Crystal & Space group & System & Method & Ionization potential (IP) [eV] \\
\hline
Sr3Cu2Sc2O5S2 & I4/mmm & (103) surface, ending in half a plane of Sr over S, from the bulk band edges & HSE06 & 4.15 \\
weberite-type La3TaO7 & - & (001) facet, terminated by La2O3 over 2 O, from the bulk band edges & r²SCAN & 4.27 \\
CsKMo3O10 & P-1 & (011) facet, terminated by O over O and CsO, from the bulk band edges & r²SCAN & 7.25 \\
BiCr3(BO3)4 & R32 & (10-11) facet, terminated by O over O and B, from the bulk band edges & HSE06 & 7.19 \\
Sr5Co2N4 & P4/ncc & (100) surface, ending in half a plane of Sr over SrN, from the bulk band edges & r²SCAN & 2.78 \\
TlBiTe2 & R-3m & (10-11) facet, terminated by half a plane of Tl over Te, from the bulk band edges & HSE06 & 4.67 \\
C40 CrSi2 & - & (10-10) facet, terminated by 2 Si over Si, from the bulk band edges & HSE06 & 4.70 \\
MgCd2ZnSe4 & I-4 & (001) surface, ending in Mg (out of MgCd) over 2 Se, from the bulk band edges & HSE06 & 7.58 \\
Ba3P2S8 & P-3m1 & (10-11) facet, terminated by 2 S over Ba, from the bulk band edges & HSE06 & 5.92 \\
BaLuCuFeO5 & P4mm & (103) surface, ending in half a plane of O over Ba, O and Fe, from the bulk band edges & r2SCAN+U & 4.81 \\
9R-BaMnO3 & R-3m & (10-11) surface, ending in half a plane of BaO over Ba, from the bulk band edges & HSE06 & 5.19 \\
BaCu3O4 & Cmmm & (001) facet, terminated by half a plane of Ba over Cu3O4, from the bulk band edges & r²SCAN & 2.05 \\
ZnBeSe2 & Cm & (11-3) surface, ending in ZnBeSe over Se, from the bulk band edges & r²SCAN & 5.86 \\
La2NiMnO6 & P21/c & (10-1) facet, terminated by O over O and O, from the bulk band edges & r2SCAN+U & 5.88 \\
MnW2Se2S4 & Pc & (100) facet, terminated by Se over Mn, from the bulk band edges & r2SCAN+rVV10 & 4.80 \\
AlWO4 & Cmmm & (100) facet, terminated by O over AlWO2, from the bulk band edges & r2SCAN+U & 7.81 \\
InAlVF6 & P312 & (11-20) facet, terminated by F over F, from the bulk band edges & r2SCAN+U & 4.46 \\
C8H9CoNO6 & P-1 & (010) surface, ending in H over H, O and H, from the bulk band edges & r2SCAN+rVV10 & 4.68 \\
orthorhombic CaZrO3 & - & (100) facet, terminated by 2 O over CaO, from the bulk band edges & HSE06 & 7.44 \\
VO(S2O7)(SO4) & P-1 & (010) facet, terminated by O over 4 O, from the bulk band edges & HSE06 & 9.47 \\
monoclinic SrBiO3 & - & (001) facet, terminated by 2 O over 2 Bi, from the bulk band edges & r²SCAN & 4.89 \\
LiMn2O4 & C2/m & (100) surface, ending in Mn2O4 over Li, from the bulk band edges & r2SCAN+U & 6.39 \\
Ba3BiRu2O9 & C2/c & (130) facet, terminated by half a plane of O over Ba3BiRu2O3, from the bulk band edges & r²SCAN & 4.57 \\
Sr6Pt(CN2)2N3 & P21212 & (110) facet, terminated by Sr over N, Sr, N and 2 N, from the bulk band edges & HSE06 & 2.54 \\
Ba2MnTaO6 & I4/mmm & (001) facet, terminated by MnTaO4 over O, from the bulk band edges & HSE06 & 6.37 \\
MgSn2O3 & Pnma & (100) surface, ending in O over O and Sn, from the bulk band edges & HSE06 & 4.61 \\
RbHgSbSe3 & P21/c & (010) facet, terminated by half a plane of Hg over RbSe, from the bulk band edges & r2SCAN+rVV10 & 4.12 \\
double perovskite Ba2LuSbO6 & - & (100) facet, terminated by O over 2 Ba, from the bulk band edges & r²SCAN & 4.26 \\
Na3BeAlSi2O8 & P21212 & (001) facet, terminated by BeO2 over 2 Na, from the bulk band edges & HSE06 & 7.00 \\
CaAl2O4 & P21/m & (001) facet, terminated by Ca over 2 O, from the bulk band edges & r²SCAN & 3.08 \\
SrBi2O6 & P-31m & (0001) facet, terminated by half a plane of Sr over 3 O, from the bulk band edges & r²SCAN & 5.74 \\
La3ScO6 & R-3 & (11-20) surface, ending in half a plane of La over O, from the bulk band edges & r²SCAN & 3.38 \\